Computed values

Formula	Space group	Functional	Result
rhombohedral Y8AsTe4S3	R-3m	r2SCAN+rVV10	closest Y–S contact distance 2.76 Å; closest Y–As contact distance 2.80 Å; closest Y–Te contact distance 3.10 Å
monoclinic IrCu2Ba2O6	C2/m	r2SCAN+U	closest Cu–O contact distance 1.87 Å; closest Ir–O contact distance 1.95 Å; closest Ba–O contact distance 2.69 Å